Simulation summary

Crystal	Case	Functional	Remark	Voronoi spin population of the atom [electrons]
monoclinic HfO2	niobium–vacancy defect pair (NbHf–VO), charge -3, spin 1, on the O site with 3 Hf at a mean 2.08 Å, about C1 symmetry, nucleus: Nb with 4 O at 2.10 to 2.24 Å and 1 Hf at 2.78 Å, part of the defect and with the most spin	DD-PBE0 on HSE06 geometries	the ground state is unsure	1.478
4H-SiC	chlorine–gallium defect pair (ClC–GaSi), 4H polytype, charge +1, spin 1/2, on the hexagonal site of C and the hexagonal site of Si, about Cs symmetry, nucleus: Si with 4 C at 1.88 to 1.90 Å and 1 Si at 2.63 Å, 2.63 Å from the atom with the most spin, mean of 2 alike	PBEsol on HSE06 geometries	-	0.044